Simulation summary

formula & space group & functional & remark & net magnetization [Bohr magnetons per atom] \\
\hline
CaMgAu intermetallic & No. 139 & DFT-PBEsol & - & 0.00 \\
LaNiAs (lanthanum nickel arsenide) & No. 194 & DFT-r2SCAN & - & 0.00 \\
perovskite NaMgH3 & - & r2SCAN+rVV10 & - & 0.00 \\
SrCaCu4Ga2 intermetallic & No. 166 & r2SCAN+rVV10 & - & 0.00 \\
LiBe2F5 & C2/c & r2SCAN+rVV10 & - & 0.00 \\
CaPdBr6 & R-3 & r2SCAN+rVV10 & - & 0.00 \\
Pt5InP (platinum indium phosphide) & No. 123 & DFT-r2SCAN & - & 0.00 \\
Ru2Si (ruthenium silicide) & No. 62 & DFT-r2SCAN & - & 0.00 \\
NaGa(SO4)2 & No. 12 & DFT-r2SCAN & - & 0.00 \\
Th2OsGe2 & C2/m & DFT-r2SCAN & - & 0.00 \\
Ta2ReTe2 (tantalum rhenium telluride) & No. 139 & r2SCAN+rVV10 & - & 0.00 \\
Rh2IrH2 (rhodium iridium hydride) & No. 139 & DFT-PBEsol & - & 0.00 \\
Pa2SnO6 (protactinium tin oxide) & No. 162 & r2SCAN+rVV10 & - & 0.00 \\
AcSeI & No. 129 & vdW-DF-cx & - & 0.00 \\
Cd2P2Se6 & No. 148 & HSE06+D3 & - & 0.00 \\
BaTa2S4 & Pmm2 & r2SCAN+rVV10 & - & 0.00 \\
Pt5PbGe & P4/mmm & DFT-r2SCAN & - & 0.00 \\
Er4Mg3Mo & I4/mmm & DFT-r2SCAN & 4f moments left out & 0.00 \\
Nb2NSe2 & No. 164 & r2SCAN+D4 & - & 0.00 \\
AlPS4 & No. 82 & r2SCAN+rVV10 & - & 0.00 \\
Ti2CuH3 & P4/nmm & DFT-r2SCAN & - & 0.00 \\
Li2Si4O9 & No. 77 & r2SCAN+rVV10 & - & 0.00 \\
BNH2 & No. 31 & r2SCAN+rVV10 & - & 0.00 \\
Ti3Pd2Si3 (titanium palladium silicide) & No. 63 & DFT-r2SCAN & - & 0.00 \\